Calculations on InGa2AlAs4 (Cm) with PBE+D3 yield a calculated electronic band gap of 0.45 eV.
With PBEsol, we obtain for the (11-20) surface of InGaZnO4 (R3m) (4.9 Å film) (remark: doubtful: it includes the strain energy of another functional's geometry) a surface formation energy of 1.22 J/m².